compound, space group, system, functional, remark, result, expt.
VSnO4, Cmmm, +1.2% shear strain between [100] and [001], PET-OMat-S (machine-learned potential), -, energy relative to the unstrained cell 0.598 meV/atom; shear stress 1.394 GPa, -
α-cristobalite-like carbon dioxide, -, -, PBE, -, lattice constant a 4.069 Å; lattice constant c 5.642 Å; density 3.129 g/cm³; mean distance to the nearest neighbour 1.375 Å; shortest distance from C to another atom 1.375 Å, "CO2 (cubic, Pa-3): density 1.56 g/cm³ (194 K)"
Ti4Mo2BN, P-3m1, -, PET-OMat-S (machine-learned potential), without LO-TO splitting, highest zone-center phonon 643 cm⁻¹, -
Sn2S3Se, -, "atomically thin sheet, constrained to the Mo2S3Se lattice", PBEsol, -, density of states within about 0.2 eV of the Fermi level 0.259 states/eV per atom, -